Computed values

[DFT-PBEsol] rhombohedral HgPb₃Se₃Te (R3m): elastic stiffness coefficient c13 = 14.12 GPa, elastic stiffness coefficient c33 = 16.70 GPa, elastic stiffness coefficient c44 = 12.03 GPa, Hill-averaged Poisson ratio = 0.318, longitudinal sound velocity vl (polycrystalline) = 2.192 km s⁻¹, transverse sound velocity vt of the polycrystalline aggregate = 1.134 km s⁻¹
[DFT-PBEsol] rhombohedral Cs₄BeBi₂ (R-3m): elastic stiffness coefficient c13 = 4.91 GPa, elastic stiffness coefficient c33 = 26.86 GPa, elastic stiffness coefficient c44 = 3.32 GPa, Hill-averaged Poisson ratio = 0.318, longitudinal sound velocity vl (polycrystalline) = 1.924 km s⁻¹, transverse sound velocity vt of the polycrystalline aggregate = 0.994 km s⁻¹
[DFT-PBEsol] rhombohedral BaIrGe₂ (R-3m): elastic stiffness coefficient c13 = 53.24 GPa, elastic stiffness coefficient c33 = 99.47 GPa, elastic stiffness coefficient c44 = 45.12 GPa, Hill-averaged Poisson ratio = 0.323, longitudinal sound velocity vl (polycrystalline) = 3.852 km s⁻¹, transverse sound velocity vt of the polycrystalline aggregate = 1.970 km s⁻¹
[HSE12s] tetragonal MgGa₂SnN₄ (I-42m): elastic stiffness coefficient c13 = 140.6 GPa, elastic stiffness coefficient c33 = 251.2 GPa, elastic stiffness coefficient c44 = 132.9 GPa, Hill-averaged Poisson ratio = 0.278, longitudinal sound velocity vl (polycrystalline) = 7.200 km s⁻¹, transverse sound velocity vt of the polycrystalline aggregate = 3.992 km s⁻¹
[DFT-PBEsol] MgSnCl6 (R-3): elastic stiffness coefficient c13 = 19.92 GPa, elastic stiffness coefficient c33 = 61.64 GPa, elastic stiffness coefficient c44 = 23.63 GPa, Hill-averaged Poisson ratio = 0.216, longitudinal sound velocity vl (polycrystalline) = 4.023 km s⁻¹, transverse sound velocity vt of the polycrystalline aggregate = 2.421 km s⁻¹
[DFT-PBEsol] tetragonal CaSiN₂ (I-42d): elastic stiffness coefficient c13 = 109.5 GPa, elastic stiffness coefficient c33 = 133.4 GPa, elastic stiffness coefficient c44 = 110.4 GPa, Hill-averaged Poisson ratio = 0.270, longitudinal sound velocity vl (polycrystalline) = 8.567 km s⁻¹, transverse sound velocity vt of the polycrystalline aggregate = 4.811 km s⁻¹
[DFT-PBEsol] tetragonal GaNbO₄ (I-4m2): elastic stiffness coefficient c13 = 143.0 GPa, elastic stiffness coefficient c33 = 188.8 GPa, elastic stiffness coefficient c44 = 33.84 GPa, Hill-averaged Poisson ratio = 0.378, longitudinal sound velocity vl (polycrystalline) = 6.879 km s⁻¹, transverse sound velocity vt of the polycrystalline aggregate = 3.048 km s⁻¹
[DFT-PBEsol] Ba2Lu2O5 (P4/mmm): elastic stiffness coefficient c13 = 62.89 GPa, elastic stiffness coefficient c33 = 131.6 GPa, elastic stiffness coefficient c44 = 40.04 GPa, Hill-averaged Poisson ratio = 0.387
[DFT-PBEsol] rhombohedral InAl₃P₂Sb₂ (R3m): elastic stiffness coefficient c13 = 34.42 GPa, elastic stiffness coefficient c33 = 121.9 GPa, elastic stiffness coefficient c44 = 27.59 GPa, Hill-averaged Poisson ratio = 0.280, empirically estimated Vickers hardness = 4.846 GPa, longitudinal sound velocity vl (polycrystalline) = 5.115 km s⁻¹
[DFT-PBEsol] tetragonal CaYPt₂ (P4/mmm): elastic stiffness coefficient c13 = 64.61 GPa, elastic stiffness coefficient c33 = 129.5 GPa, elastic stiffness coefficient c44 = 39.36 GPa, Hill-averaged Poisson ratio = 0.314, longitudinal sound velocity vl (polycrystalline) = 3.662 km s⁻¹, transverse sound velocity vt of the polycrystalline aggregate = 1.907 km s⁻¹
[DFT-PBEsol] hexagonal ScCd₂ (P6/mmm): elastic stiffness coefficient c13 = 39.86 GPa, elastic stiffness coefficient c33 = 102.1 GPa, elastic stiffness coefficient c44 = 30.98 GPa, Drude ħω_p (rms average over x, y and z) = 5.257 eV, intraband plasma energy for polarisation parallel to the basal plane = 4.324 eV, c-axis Drude plasma frequency = 6.747 eV
[BEEF-vdW] Sc2HfCu (P4/mmm): elastic stiffness coefficient c13 = 59.39 GPa, elastic stiffness coefficient c33 = 110.9 GPa, elastic stiffness coefficient c44 = 52.12 GPa, Hill-averaged Poisson ratio = 0.282, longitudinal sound velocity vl (polycrystalline) = 4.411 km s⁻¹, transverse sound velocity vt of the polycrystalline aggregate = 2.432 km s⁻¹